DFT results

Calculations on tetragonal W₃Ag₂Ni (P4/mmm, #123) with PET-OMat-S (machine-learned potential) (remark: without LO-TO splitting) yield a top optical phonon of 203 cm⁻¹. With SevenNet-l3i5 (machine-learned potential), we obtain for rhombohedral Sc₂AsSb (R3̄m, #166) (remark: without LO-TO splitting) a top optical phonon of 210 cm⁻¹. Calculations on CoPtNi2Al4 (P4mm) with SevenNet-0 (machine-learned potential) (remark: without LO-TO splitting) yield a top optical phonon of 325 cm⁻¹. Calculations on monoclinic V₃W₂ (C2/m, #12) with PET-OMat-S (machine-learned potential) (remark: without LO-TO splitting) yield a top optical phonon of 272 cm⁻¹.